First-principles data

According to PBEsol on HSE06 geometries, La on Zr's site next to Si on Zr's site in monoclinic ZrO2 (space group P21/c) (charge 0, spin 1/2, about C1 symmetry, nucleus: Zr with 7 O at 2.03 to 2.24 Å, 2.22 Å from the atom with the most spin) (remark: a lower, rearranged state exists; the isotropic part lacks core polarization) has a ⁹¹Zr dipolar hyperfine term T (A∥ = a_iso + 2T) of 0.36 MHz.